- SiCl2F* on Co/Si-terminated CoSi2(110): rev-vdW-DF2 shortest interfacial Si–Co bond, adsorbate Si to surface Co 2.22 Å, d(F–Si) in the adsorbate 1.61 Å, d(Si–Cl) in the adsorbate 2.14 Å